## Zn7S5Se2 in I-4m2
PET-MAD-S 1.6+D3(BJ) (machine-learned potential) results
elastic constant C44: 45.63 GPa
Poisson's ratio (Hill average): 0.305
longitudinal speed of sound in a polycrystal: 5.066 km/s
transverse speed of sound in a polycrystal: 2.683 km/s
elastic Debye temperature: 328.2 K

## Co3Mn in P4/mmm
PET-OMat-S (machine-learned potential) results
elastic constant C44: 129.8 GPa
Poisson's ratio (Hill average): 0.286
longitudinal speed of sound in a polycrystal: 5.418 km/s
transverse speed of sound in a polycrystal: 2.967 km/s
elastic Debye temperature: 437.4 K

## Pb3Sn3Si2 in P3m1
PET-OMAD-S (machine-learned potential) results
elastic constant C44: 12.78 GPa

## Ba3Mg2CdB3O9F3 in R3
SevenNet-0 (machine-learned potential) results
elastic constant C44: 23.20 GPa
Poisson's ratio (Hill average): 0.350
longitudinal speed of sound in a polycrystal: 4.967 km/s
transverse speed of sound in a polycrystal: 2.383 km/s
elastic Debye temperature: 327.0 K